Calculated properties

[r2SCAN] Y2LaNi (space group P4mm): basal-plane resistivity scaling figure of merit (ρ0λ) = 12.77 10⁻¹⁶ Ω m²
[HSE06] LaZrAs (space group P4/nmm, tetragonal): V/N = 24.7 Å³/atom
[PET-OMAD-S (machine-learned potential)] TiGeO₄ (space group I4̄m2, tetragonal): V/N = 11.0 Å³/atom
[r2SCAN+D3(BJ)-ATM] Sc₄O₄IBr₃ (space group Cm, monoclinic) (remark: doubtful): hole eff. mass (directional harmonic avg.) = 0.752 m₀
[PBEsol] CsZnP (space group P6₃/mmc, hexagonal): conduction-band effective mass = 0.33 m₀
[r2SCAN] Ba₅Ca₃Cd₂ (space group P1, triclinic): DOS within ~0.4 eV of EF = 1.150 states/eV per atom, highest Gamma-point phonon wavenumber of the calculated cell = 124.9 cm⁻¹, ΔH_mix relative to Ca₄Cd (I4/m) and Ba₄Cd (I4/m) = 30.26 meV per atom
[PET-MAD-S 1.6 (machine-learned potential)] Rb2KPdF6 (space group I4/m): enthalpy of formation = -2.46 eV per atom
[r2SCAN] Zn5CdTe6 (space group P31m): V/N = 29.6 Å³/atom
[PET-OMat-S (machine-learned potential)] MgScIrSi (space group F4̄3m, cubic): speed of sound (longitudinal, polycrystalline) = 4.999 km s⁻¹, shear sound speed (polycrystalline) = 2.382 km s⁻¹, Debye temperature from elastic constants = 319.0 K
[r2SCAN] CsHO (space group Cmc2₁, orthorhombic) (remark: without LO-TO splitting): highest Γ-point phonon frequency = 3626 cm⁻¹
[PBEsol] Ba₂SF₂ (space group P3̄m1, trigonal): enthalpy of formation = -3.20 eV per atom
[AM05] Ga₂Te₅ (space group I4/m, tetragonal), uniaxial strain ∥ [001]: +1.2%: energy difference ΔE with respect to the unstrained lattice = 0.738 meV per atom, longitudinal stress in uniaxial tension (+) or compression (−) = 0.661 GPa
[optPBE-vdW] CaAuAs (space group P-6m2): minimum optical phonon frequency ω_min at the Γ point (imaginary modes negative) = -28.52 cm⁻¹
[SCAN] Mg₃HgTe₄ (space group Cmmm, orthorhombic) (remark: doubtful: it includes the strain energy of another functional's geometry): enthalpy of formation = -0.64 eV per atom
[LDA] PbGe₅ (space group P3m1, trigonal): DOS within ~0.2 eV of EF = 0.125 states/eV per atom, Hill-averaged shear modulus GH = 38.97 GPa, Young's modulus (Voigt–Reuss–Hill average) = 96.34 GPa, C11 = 116.3 GPa, C12 = 36.70 GPa, C13 = 28.74 GPa
[PET-OMat-S (machine-learned potential)] FeCu₄S₄ (space group I4̄2m, tetragonal): C44 = 28.56 GPa, Poisson's ratio (Voigt–Reuss–Hill average) = 0.343, speed of sound (longitudinal, polycrystalline) = 4.776 km s⁻¹, shear sound speed (polycrystalline) = 2.336 km s⁻¹, Debye temperature from elastic constants = 305.5 K